{"compound": "ordered KCl0.6Br0.4(100) surface", "space_group": "Immm", "system": "thickness t = 4.5 Å", "method": "GGA-PBE", "IP [eV]": 5.70}
{"compound": "Bi2O2Te", "space_group": "I4/mmm", "system": "(101) surface, 7.7 Å film", "method": "PBE+D4", "IP [eV]": 4.23}
{"compound": "layered hexagonal AlN(11-20) surface", "system": "thickness t = 5.0 Å", "method": "r²SCAN+D3(BJ)", "IP [eV]": 5.24, "expt.": "AlN (P63mc): ionisation energy = 9.5 eV (air-exposed epitaxial film, unchanged after sputter and anneal, synchrotron ARUPS)"}
{"compound": "ordered Bi3SbSe3.5S2.5", "system": "2D form", "method": "HSE06@PBE", "remark": "doubtful", "IP [eV]": 6.15}
{"compound": "SnSi3C4", "space_group": "R3m", "system": "(11-20) surface, 8.1 Å film", "method": "r2SCAN meta-GGA", "IP [eV]": 5.09}
{"compound": "theta-Al2O3(100) surface", "space_group": "C2/m", "system": "thickness t = 11.6 Å", "method": "PBE+D3", "IP [eV]": 6.93}
{"compound": "Zn2SSe", "space_group": "Pmc21", "system": "(010) surface, 6.7 Å film", "method": "GGA-PBEsol", "IP [eV]": 5.61}
{"compound": "SiSSe", "space_group": "P3m1", "system": "sheet, 5 layers", "method": "r²SCAN+D3(BJ)", "remark": "doubtful", "IP [eV]": 6.23}